DFT results

r2SCAN ΔSCF on r2SCAN+rVV10 geometries run on bare Cu(111), surface Cu atom (bonded to 9 Cu, and to Cl of the adsorbate; 0.1 Å above the adsorbate-free surface's top heavy atom; one of 4 alike) beside reacted Si2Cl6 (split into Cl5Si2 (on Cu) and Cl (on Cu)), coverage 1.14 per nm² (remark: its lab check passed, but had no case like this; other products may be lower) finished: Cu 2p3/2 core-level binding energy (CLBE, Fermi-level reference, aligned to one measured peak) = 932.60 eV, ΔBE(Cu 2p3/2) vs. the substrate peak = -0.20 eV, initial-state component of the Cu 2p3/2 binding energy shift with respect to the substrate line = -0.32 eV, screening component of the substrate-referenced copper 2p3/2 binding-energy shift = 0.12 eV